| crystal | system | method | remark | result |
|---|---|---|---|---|
| interstitial O near the Al2SiO5/GaN(0001) interface | 0.0 Å into the amorphous Al2SiO5 from interface 2, the N face, (000-1), of GaN against Al2SiO5, bonded to 1 Al + 3 Ga at charge +2, bonded to 1 Ga + 2 Si at charge -2, Fermi level at the VBM of GaN, against O2 molecules | DFT-r2SCAN | one site in one model; not checked against measurements | formation energy (charge 0) -0.31 eV; formation energy (charge -1) 1.83 eV; formation energy (charge -2) 3.64 eV |
| V_Si near the SiO2/4H-SiC(11-20) interface | 6.8 Å into the 4H-SiC from interface 1, at a site bonded to 4 C, Fermi level at the VBM of 4H-SiC, against Si | DFT-HSE06 | one site in one model; not checked against measurements | formation energy (charge -1) 9.46 eV; formation energy (charge -2) 11.97 eV; formation energy (charge -3) 14.83 eV; formation energy (charge -4) 18.16 eV |
| SiHI2 coadsorbed with a pre-existing acetylacetonate adlayer (2.6 acac per nm²) on a Co/Si-terminated CoSi(100) slab | 1.56 nm² cell, acac: acetylacetonate | r2SCAN+rVV10//rev-vdW-DF2 | the same calculation in rev-vdW-DF2 missed its lab check on clean surfaces; the slab's lower magnetic state isn't used | formation energy (against HI(g), SiH4(g) and H2(g)) -2.59 eV |
| near-interfacial O_i defect in an a-HfO2/a-InGaZnO4 stack | a-HfO2, 5.5 Å from interface 2, bonding 2 Hf + 1 O (charge +2) / 3 Hf (charge -2), E_F = E_v of a-InGaZnO4, vs. the O2 molecule | HISS | one site in one model; not converged with the cell's size; not checked against measurements | formation energy (charge -2) 5.89 eV |
| cyclo[C(O)CCH2CHCHCCHCH] adsorbed on Rh(100) | - | rev-vdW-DF2 | this method missed its lab check | formation energy (against H2O(g), CH4(g) and H2(g)) 7.67 eV |
| N replacing O near the interface between an Al2O3 overlayer and Al0.25Ga0.75N(0001) | 2.9 Å into the amorphous Al2O3 from interface 2, the N face, (000-1), of Al0.25Ga0.75N against Al2O3, at a site bonded to 3 Al, Fermi level at the VBM of Al0.25Ga0.75N, against N2 molecules and O2 molecules | DFT-HSE06 | one site in one model; includes a wider rearrangement of the stack; not converged with the cell's size; not checked against measurements | formation energy (charge +3) 3.10 eV |
| substitutional Cl on the O site in amorphous Ga-Zn-O (Ga:Zn = 5:1) | site-averaged, Fermi level at the conduction band minimum (n-type limit), ½Cl2 and ½O2 references | HSE06 (relaxed in HSE06) | a learned potential made the glass; not checked against measurements | formation energy (charge +1) 3.23 eV; formation energy (charge -1) 3.16 eV |
| SiH2I adsorbed on Si-terminated NiSi2(111) precovered with 6.1 I per nm² | 1.15 nm² cell | rev-vdW-DF2 | this method missed its lab check on clean surfaces | formation energy (against SiH4(g), HI(g) and H2(g)) -0.98 eV; change in adsorption energy from the clean surface (positive if weaker) 0.59 eV |
| adsorbed CH3CHCH3 on Ni–Si-terminated NiSi(010) (lattice constants ordered b < a < c) | - | RPBE//rev-vdW-DF2 | the same calculation in rev-vdW-DF2 missed its lab check | formation energy (against CH4(g) and H2(g)) 2.00 eV |
| Si-terminated MnP-type RhSi(011) (axes b < a < c) precovered with 8.8 I per nm² with adsorbed atomic H | surface cell area 1.58 nm² | optB88-vdW//rev-vdW-DF2 | the same calculation in rev-vdW-DF2 missed its lab check on clean surfaces | formation energy (against H2(g)) -0.21 eV; change in adsorption energy from the clean surface (positive if weaker) 0.10 eV |
| CHC/RhAl(110) adsorption system (Al/Rh-terminated, 15.8 Al/nm² preadsorbed) | surface cell area 1.01 nm² | r2SCAN+rVV10//rev-vdW-DF2 | the same calculation in rev-vdW-DF2 missed its lab check on clean surfaces; the surface itself rearranges; an adsorbed state may be short-lived | formation energy (against CH4(g) and H2(g)) 4.04 eV; change in adsorption energy from the clean surface (positive if weaker) 0.74 eV |
| PF on the Co/Si-terminated (110) surface of CoSi2 | - | RPBE//rev-vdW-DF2 | the same calculation in rev-vdW-DF2 missed its lab check | formation energy (against HF(g), PH3(g) and H2(g)) -0.49 eV |